First-principles data

crystal	system	functional	remark	potential energy (relative to the slab at rest and the projectile far away) [eV]
clean Si(100)-p(2×2) with buckled dimers	one impact of a neutral 25 eV Br atom, at normal incidence, lateral offsets 1.79 Å from Si at the top and 0.84 Å from Si 1.4 Å down from the top, surface at 0 K, at F_max on the projectile	r²SCAN	not checked against measurements; one trajectory, not a mean	1.65